r2SCAN ΔSCF on r2SCAN+rVV10 geometries run on clean monoclinic HfO2(-111) slab, C atom (in C6H16NSi; bonded to H, N and 2 C; one of 2 alike) of reacted SiH3(NiPr2) (split into C6H16NSi (on O) and H (on Hf)), surface coverage 0.76 nm⁻² (remark: not checked against measurements; other products may be lower) finished: core-level C 1s binding-energy shift (relative to C bonded to H, N and 2 C in gaseous SiH3(NiPr2)) = -0.23 eV
PBEsol ΔSCF on r2SCAN+rVV10 geometries run on (101) surface of α-cristobalite SiO2 with a single-silanol density of 4.9 nm⁻², C atom (in C4H10AlO3; bonded to 2 H, C and Al; one of 2 alike) of the adsorbed product of the step O-AlEt2* + O3 → O-AlEt(CH2CH2-OOOH)* (earlier: AlEt3 monomer binds at O-H and loses Et as C2H6), surface coverage 0.61 nm⁻² (remark: not checked against measurements; the product may have lower forms) finished: XPS chemical shift of C 1s with respect to C bound to 2 H, C and Al in gaseous triethylaluminium = -0.21 eV
HSE06 ΔSCF on r2SCAN+rVV10 geometries run on hydroxylated wurtzite ZnO(0001) (5.6 bridging OH/nm²), C atom (in C9H17N2Zr; bonded to H, 2 C and Zr; one of 5 alike) of the adsorbed product of the step O-H* + ZrCp(NMe2)3 → O-Zr(C5H5)(NMe2)2* + HNMe2, surface coverage 0.92 nm⁻² (remark: not checked against measurements; the slab has an unscreened polarization field; the product may have lower forms) finished: C 1s ΔBE relative to C bonded to H, 2 C and Zr in gaseous CpZr(NMe2)3 = -2.19 eV
PBEsol ΔSCF on r2SCAN+rVV10 geometries run on clean monoclinic ZrO2(-111) slab, C atom (bonded to H and 2 C; one of 3 alike) of intact adsorbed pyridine, surface coverage 0.75 nm⁻² (remark: not checked against measurements) finished: core-level C 1s binding-energy shift relative to C bonded to H and 2 C in gaseous pyridine, a mean over 3 such atoms = -0.06 eV
HSE06 ΔSCF on r2SCAN+rVV10 geometries run on (0001)-oriented α-Al2O3 with its surface hydroxylated to 15.3 bridging OH per nm², C atom (in C5CrO5; bonded to O and Cr; one of 5 alike) of the adsorbed product of the step Cr(CO)6 → Cr(CO)5* + CO, surface coverage 0.73 nm⁻² (remark: not checked against measurements; the product may have lower forms; less sure, as electrons probably drifted into a level that the hole pulls down) finished: C 1s CLS vs. gaseous Cr(CO)6 (C site bonded to O and Cr) = -2.09 eV